N2O adsorbed on Rh(111) precovered with 1.9 (Cp) per nm², 1.57 nm² cell
functional: optB88-vdW//rev-vdW-DF2
remark: the same calculation in rev-vdW-DF2 missed its lab check on clean surfaces
chemisorption or physisorption energy (negative if bound): -0.85 eV

alpha-quartz silica (P3$_2$21, No. 154), B replacing Si paired with Sn replacing Si (BSi–SnSi), in its lowest form at each charge
functional: HSE06
remark: the supercell may bias an open shell's anisotropy; not checked against measurements
Fermi level above E$_V$ at which the stable charge state changes between 0 and -1, for a hydrostatic volume change of -1.5%: 1.957 eV
Fermi level above E$_V$ at which the stable charge state changes between 0 and -1, for a hydrostatic volume change of +1.5%: 1.958 eV
CTL (0/-1) referenced to the valence band edge, -2% in-plane biaxial strain on (001): 2.022 eV
CTL (0/-1) referenced to the valence band edge, +2% in-plane biaxial strain on (001): 1.883 eV
(0/-1) charge transition level above the VBM at -1% strain under uniaxial stress along [100], most favorable defect orientation: 1.969 eV
(0/-1) charge transition level above the VBM at +1% strain under uniaxial stress along [100], most favorable defect orientation: 1.936 eV

GaN with dual cation substitution by Mg (8.33%) and Sn (8.33%) in the layered-hexagonal (h-BN-type) phase, layers held planar, stress-free, one quasi-random Ga40Mg4Sn4N48 cell
functional: r²SCAN+rVV10
remark: not checked against measurements
a lattice parameter: 3.352 Å
cell length c: 4.685 Å

the reaction SiHCl3* → SiHCl2* + Cl* on Si-terminated TaSi2(10-12) precovered with 6.5 I per nm², 1.53 nm² cell
functional: optB88-vdW//rev-vdW-DF2
remark: the same calculation in rev-vdW-DF2 missed its lab check on clean surfaces' barriers; the surface itself rearranges; the layer rearranges into a higher form than its reference, and a lower one may exist; an adsorbed state may be short-lived; the search may have missed a lower arrangement of the layer
reverse activation barrier from the separately adsorbed products: 1.67 eV

a-GaZnO (Ga:Zn = 5:1), Zn atom (neighbours O at 1.99, 2.01, 2.04, 2.06 and 2.36 Å; nearest metal Ga at 2.97 Å; 3.09 Å from the defect) at interstitial H (charge +1; as a hydroxyl; nearest metals Ga at 2.4 Å, Ga at 2.4 Å, Ga at 2.5 Å, Ga at 2.9 Å and Zn at 3.1 Å)
functional: HSE06 ΔSCF on r²SCAN geometries
remark: not checked against measurements; a learned potential made the glass; without the cell's charged background, about 0.2 eV higher per unit of positive charge
Zn 2p core-level binding energy shift relative to the Zn average in the defect-free film: 0.23 eV

Si(100) 2×1 with both atoms of every dimer bearing one Br, and F in place of 5.1 Br per nm², 1.18 nm² cell
functional: HSE06//r²SCAN+rVV10
remark: r2SCAN+rVV10 missed its lab check on level shifts
vacuum-referenced VBM of the slab's upper half: -6.81 eV
vacuum-referenced CBM projected on the upper half of the slab: -5.12 eV

2H-aluminum nitride, Li replacing Al paired with the H interstitial (Li$_{Al}$–H$_{i}$), charge +1, spin 1, about Cs symmetry, nucleus: N with 3 Al at 1.90 to 1.94 Å and 1 Li at 2.03 Å, with the most spin, mean of 2 alike
functional: r²SCAN on HSE06 geometries
remark: the ground state is unsure; in a test radical the isotropic part was over 25% off the all-electron value
¹⁴N isotropic hyperfine coupling constant: 19.6 MHz
dipolar hyperfine coupling T of ¹⁴N (A∥ = A$_{iso}$ + 2T): 16.5 MHz

bare (010) surface of NiSi (space group Pnma, b < a and b < c), N atom (in C8H24N4Ta; bonded to 2 C and Ta; one of 2 alike) of reacted Ta(NMe2)5 (split into C8H24N4Ta (on Ni and Si) and C2H6N (on Ni and Si)), coverage 0.44 per nm²
functional: r²SCAN ΔSCF on r²SCAN+rVV10 geometries
remark: not checked against measurements; the thin slab distorts; the surface is metastable, as it has a lower form; other products may be lower
initial-state part of the N 1s shift (relative to N bonded to 2 C and Ta in gaseous Ta(NMe2)5, a mean over 5 such atoms, after adding the adsorbate-free surface's work function): 2.04 eV

reaction Al(CH$_3$)$_2$* + NiCl$_2$* → Al(CH$_3$)$_2$Cl* + NiCl* on the Al-terminated Ni$_2$Al$_3$(10-11) surface
functional: harmonic transition-state theory on rev-vdW-DF2
remark: this method missed its lab check on barriers; the saddle is only one stage's, and another may be higher; DFT didn't follow the whole path
log10 of the forward reaction rate per site in s⁻¹ at unit coverages and 200 °C: 10.7
log10 of the forward reaction rate per site in s⁻¹ at unit coverages and 300 °C: 10.9
log10 of the forward reaction rate per site in s⁻¹ at unit coverages and 400 °C: 11.1
log10 k$_b$ (s⁻¹ per site, unit coverages) at 300 °C: 9.8

Ge in place of one Si atom in the top plane of the Si-terminated C49-TiSi2(021) surface, axes a < c < b
functional: BEEF-vdW on rescaled rev-vdW-DF2 geometries
remark: the same calculation in rev-vdW-DF2 missed its lab check on pure metals; the real surface would probably be partly covered by its own adatoms
substitutional energy of Ge at the Si site (μ_Ge and μ_Si from the pure solids): -0.31 eV
segregation energy ΔE$_{seg}$ referenced to a like site 5.4 Å beneath the surface (negative values favour this site): -0.69 eV

[Cd(C$_2$H$_7$NO)$_2$(H$_2$O)$_2$]²⁺ in aqueous solution, distorted octahedral, singlet, ligand bound by 2 alcohol OH and 2 amine N, protonated at coordinated alcohol O ×2; ligand, in any protonation state: ethanolamine
functional: B3LYP-D4/C-PCM with no outer waters
length of the O–H bond to the most positive H atom: 0.971 Å
ZPE correction: 653.2 kJ mol⁻¹
coordination number of cadmium: 6

acetylacetone (enol) adsorbed on GaN(10-10), with one OH on each top Ga and one H on each top N, coverage 1.01 per nm², intact
functional: r²SCAN+rVV10
d$_{min}$(H···O) for O-H···O hydrogen bonds donated by the surface: 1.85 Å
maximum change in O–H bond length upon adsorption: -0.021 Å

gaseous Ir(CO)2(NO), name: dicarbonyl(nitrosyl)iridium
functional: binary-encounter-Bethe (BEB) theory on Hartree-Fock orbitals with an ωB97M-V threshold
remark: not checked against measurements
electron-impact TICS at 10 eV: 0.168 Å²

(111) BaF$_2$ surface, reaction Ba(NMe2)* + F* → Ba vacancy + BaF(NMe2)(g) at a top Ba atom (originally bonded to 7 F), 1.48 nm² cell
functional: RPBE//r²SCAN+rVV10
remark: not checked against measurements
etch product desorption energy: 3.40 eV

an S vacancy near the interface of amorphous SiO2 on monolayer MoS2, 1.5 Å into the monolayer MoS2 from interface 1, at a site bonded to 3 Mo, Fermi level at the VBM of monolayer MoS2, against orthorhombic S8
functional: HISS
remark: one site in one model; a nearby site is lower; a lower state of another sort isn't counted; includes a wider rearrangement of the stack; not converged with the cell's size; not checked against measurements
formation energy of the -2 charge state: 6.43 eV

in-plane Nb diffusion at the Ir(111)/TiN(111) coincidence interface (Ti-terminated TiN), matched at 16:13 surface cells, rotated by 13.9°, TiN strained by 0.8% and 0.8%
functional: RPBE
remark: the same calculation in r2SCAN missed its lab check; an idealized interface; metastable, as the host can rebuild around the defect
segregation energy relative to the most stable site in bulk Ir (negative = favourable): 0.16 eV

breaking of the Hf–O bond of cluster Hf(OH)$_3$–OY(OH)$_2$(H$_2$O) (model of doped or mixed HfO$_2$) by H$_2$O$_2$ in water without cleaving the O–O bond of H$_2$O$_2$, 3 further explicit waters, etchant at 1 mol/L, a path on which the metal first binds the new group
functional: ωB97M-V/SMD//B3LYP-D4
remark: this method missed its lab check; includes the metal's uptake of water; the metal may hold too few waters; forms with a further bridge, which can be much lower, were left out
E$_{el}$(product complex) − E$_{el}$(separated reactants): -151.1 kJ mol⁻¹

a-InGaO (In:Ga = 3:1), O atom (bonded to 3 In at 2.06 to 2.09 Å) (the lower in coupling of 2 such), defect-free, quenched sample 7
functional: HSE06 on r²SCAN geometries
remark: such values missed their lab check; a learned potential made the glass
¹⁷O C_Q: 3.85 MHz

isolated Pt(ads) at step B (triangular microfacet) of Ti(0001)
functional: transition-state theory on PBEsol
remark: the same calculation in r2SCAN+rVV10 missed its lab check on barriers; the program warned about an electronic state
terrace diffusion hop rate per path at 25 °C: 3.8e+08 s⁻¹
terrace diffusion hop rate per path at 100 °C: 2.1e+09 s⁻¹
terrace diffusion hop rate per path at 250 °C: 1.5e+10 s⁻¹
terrace diffusion hop rate per path at 400 °C: 4.6e+10 s⁻¹

divanadium nitride (V$_2$N) (P-31m, No. 162), solute Sn atoms, rich limits set by the pure elements or spontaneous vacancies, ignoring other compounds
functional: PBEsol on r²SCAN geometries
remark: not checked against measurements
activation energy for interstitial diffusion at equilibrium under V-rich conditions, referenced to the most stable site: 5.39 eV
activation energy for interstitial diffusion at equilibrium under N-rich conditions, referenced to the most stable site: 7.08 eV

amorphous In-Ga-Zn oxide (In:Ga:Zn = 1:1:2), O atom (of those within 4 Å) whose 1s level changes most at an O vacancy holding one H (charge +1)
functional: LAK ΔSCF on r²SCAN geometries
remark: not checked against measurements; a learned potential made the glass; without the cell's charged background, about 0.2 eV higher per unit of positive charge; some sites include a lasting rearrangement of the glass
average O 1s chemical shift from the mean oxygen binding energy in the defect-free film (24 sites): 0.30 eV
O 1s binding energy minus its mean over O atoms in the defect-free film, lowest of 24 sites: -0.94 eV
XPS binding-energy shift of O 1s from the oxygen average in the defect-free film (highest value among 24 sites): 1.16 eV
O 1s core-level shift (CLS) from the mean O 1s binding energy of the defect-free film, averaged over the 3 sites with 1 Ga and 2 Zn nearest neighbours: 0.10 eV
O 1s core-level shift (CLS) from the mean O 1s binding energy of the defect-free film, averaged over the 3 sites with 1 Ga and 3 Zn nearest neighbours: 0.86 eV
O 1s core-level shift (CLS) from the mean O 1s binding energy of the defect-free film, averaged over the 3 sites with 1 In and 2 Ga nearest neighbours: 0.55 eV

alpha-alumina, N replacing O paired with Si replacing Al (NO–SiAl), charge -2
functional: r2SCAN
remark: such values missed their lab check, which had only other elements
initial-state Al 2p core-level shift ΔE$_B$ with respect to the perfect crystal for the atom at 2.4 Å from the defect centre: -1.30 eV
initial-state Al 2p core-level shift ΔE$_B$ with respect to the perfect crystal for the atom at 2.5 Å from the defect centre: -1.04 eV
initial-state Al 2p core-level shift ΔE$_B$ with respect to the perfect crystal for the atom at 2.7 Å from the defect centre: -1.04 eV
initial-state Al 2p core-level shift ΔE$_B$ with respect to the perfect crystal for the atom at 3.0 Å from the defect centre: -0.93 eV
initial-state Al 2p core-level shift ΔE$_B$ with respect to the perfect crystal for the atom at 3.3 Å from the defect centre: -1.41 eV

wz-GaN:Ca,Hf with 8.33% Ca and 8.33% Hf as percentages of all cation sites, (0001) film at 0% biaxial strain, one quasi-random Ga40Ca4Hf4N48 cell, lowest unconstrained path found for polarization reversal in 48 formula units
functional: r²SCAN+rVV10
remark: not checked against measurements
barrier height for polarization switching: 94.8 meV per formula unit

N$_2$O* → NO* + N* on Cp-precovered Ir(111) (1.9 Cp/nm²), 1.61 nm² cell
functional: optB88-vdW//rev-vdW-DF2
remark: the same calculation in rev-vdW-DF2 missed its lab check on clean surfaces' barriers; the layer has a lower arrangement that the search missed; the barrier may be too high, as the path starts above the reactants' lowest state; counts from the reactant's rearranged layer; the top may be too high, as its layer is in a higher form than the reactant's
reverse activation barrier from the separately adsorbed products: 1.68 eV
saddle-point energy with respect to the gaseous reactant: -0.17 eV